DFT results

When La-doped wurtzite GaN with La on 16.7% of cation sites (stress-free, one quasi-random Ga40La8N48 cell, single domain) is calculated with r2SCAN+rVV10, the clamped-ion piezoelectric constant e33 is -0.98 C/m², the internal-strain part of the piezoelectric constant e33 is 1.89 C/m² and the clamped-ion elastic constant C33 is 371 GPa. When vacancy-mediated molybdenum diffusion in zirconium boride (ZrB2) [P6/mmm, hexagonal] (on Zr's site, paired with a vacancy of Zr) is calculated with optB86b-vdW on r2SCAN geometries (remark: not checked against measurements; may not be converged with the cell's size), the solute-vacancy binding energy (positive if they attract) is 0.61 eV. When an In atom (bonded to 6 O at 2.06 to 2.38 Å) in non-crystalline In–Ga–Zn oxide with [In]:[Ga]:[Zn] = 2:1:2 (defect-free, quenched sample 1) is calculated with r2SCAN with semicore states (remark: such values missed their lab check, which had only other elements; a learned potential made the glass), the quadrupole coupling C_Q of ¹¹⁵In is -297 MHz. When the reaction AsH2C(CH3)3(g) → AsHC(CH3)3* + H* (dissociative adsorption) at the two atoms of one dimer (bare Si and bare Si) on otherwise Cl-covered Si(001)-2×1 (2.36 nm² cell) is calculated with RPBE//r2SCAN+rVV10 (remark: not checked against measurements), the adsorption energy before reaction (negative if bound) is -0.63 eV and the reaction energy (from the separated reactants to the product) is -1.25 eV. When atomic F adsorbed on Ru/Si-terminated CsCl-type RuSi(110) is calculated with rev-vdW-DF2 (remark: this method missed its lab check on binding energies), the harmonic free energy of adsorption at 10 Pa (200 °C) is -3.69 eV, the harmonic free energy of adsorption at 10 Pa (300 °C) is -3.49 eV and the harmonic free energy of adsorption at 10 Pa (400 °C) is -3.28 eV. When the 8-formula-unit BaZrO3 perovskite supercell with 6 Ca substituted for Ba (one quasi-random cell, stress-free, space group P42mc, pseudocubic axes a ≤ b ≤ c) is calculated with DFT-PBEsol (remark: the same calculation in r2SCAN+rVV10 missed its lab check; the perovskite cell's tilts and polarity may come from its cation order; the cell is polar, so this may be a frozen ferroelectric's response), the soft-mode frequency along a is 125 cm-1, the soft-mode frequency along b is 44 cm-1, the soft-mode frequency along c is 44 cm-1, the soft-mode share of the ionic permittivity along a is 0.14, the soft-mode share of the ionic permittivity along b is 0.54 and the soft-mode share of the ionic permittivity along c is 0.54. When [Ru(C4H3O6)(H2O)3](aq) (octahedral, doublet, ligand bound by 1 alcohol O and 2 carboxyl O, protonated at alcohol O; ligand, in any protonation state: L-tartrate) is calculated with B3LYP-D4/C-PCM with 12 explicit outer waters, the mean bond length from Ru to the ligand's alcohol O is 1.960 Å, the mean bond length from Ru to the ligand's carboxyl O is 2.045 Å, the mean bond length from Ru to water is 2.093 Å, the number of hydrogen bonds donated to the outer waters is 5 and the number of hydrogen bonds accepted from the outer waters is 6. When the reaction [C5H7O2]* + Ru(cymene)(chd) → [C5H7O2]Ru(cymene)* + chd (Ru(cymene)(chd) = (1,3-cyclohexadiene)(p-cymene)ruthenium) at a full inhibitor layer of acetylacetone (enol) (bound by Hacac → C5H7O2* + ½ H2; 2.5 per nm²) on Ru (0001), bare (1.57 nm² cell, gas at 10 Pa) is calculated with transition-state theory on r2SCAN+rVV10 (remark: not checked against measurements; from a constrained structure, not a true saddle; other bonds change too; the products lie above the transition state; with estimated vibrations), the log10 of the net rate per site in s⁻¹, ignoring competing reactions (150 °C) is -25.2, the log10 of the net rate per site in s⁻¹, ignoring competing reactions (250 °C) is -20.4 and the log10 of the net rate per site in s⁻¹, ignoring competing reactions (350 °C) is -17.1.